Fe4Co3Ni9 in P-4m2, substitutional Pd impurity at the Ni site (site 3 of 5), 11.1% Pd-doped
functional: mBEEF
electronic DOS in a window of about ±0.4 eV centered on the Fermi energy: 0.576 states/eV per atom
DOS spin polarization near E_F: -50.55 %
net spin magnetisation per cell: 23.38 Bohr magnetons
maximum spin magnetic moment on a single atom: 3.228 Bohr magnetons

YIn3Te4 in R-3m, neutral Te vacancy defect (next to 3 In and 3 Y), 32-atom supercell
functional: DFT (r2SCAN)
electronic DOS in a window of about ±0.4 eV centered on the Fermi energy: 0.288 states/eV per atom

Ti2Sn3SSe9 in P1, neutral Sn vacancy defect (site 2 of 3), 30-atom supercell
functional: rVV10
electronic DOS in a window of about ±0.4 eV centered on the Fermi energy: 0.424 states/eV per atom

TiNbZnSn in Pmmm, neutral Sn vacancy defect, 32-atom supercell
functional: DFT (r2SCAN)
electronic DOS in a window of about ±0.4 eV centered on the Fermi energy: 0.546 states/eV per atom